First-principles data

## free-standing (110) slab of tetragonal (P42/nmc) HfO2 with 6 cation layers, top and bottom surfaces each with 2 HF added per 26 Å², Miller indices of the 3.6 × 3.6 × 5.2 Å cell
HSE06 on r2SCAN+rVV10 geometries results
remark: not checked against measurements; it may have no barrier to the lower form; the bare film was held to its symmetry; sensitive to the arrangement of H; only metastable
IE shift vs. bare film (from bulk Ev, avg. of both faces): -0.81 eV

## amorphous multicomponent oxide with In, Ga and Zn cations in a mole ratio of 5:1:6, Zn atom (with a share of the trapped electrons; neighbours O at 1.93, 2.08 and 2.13 Å; nearest metal Zn at 2.46 Å; 1.64 Å from the defect) at an O vacancy holding one H (charge -1; as H on metal; the missing O was bonded to 1 In and 3 Zn; nearest metals Zn at 1.6 Å, Zn at 1.8 Å, In at 2.0 Å, Zn at 2.2 Å and Zn at 3.1 Å)
r²SCAN results
remark: such values missed their lab check; a learned potential made the glass; it may ionize in a larger cell; metals trap two of the electrons, and in HSE06 such forms are almost never as stable as charge +1
⁶⁷Zn quadrupolar coupling constant C_Q: -17.0 MHz
η (EFG): 0.79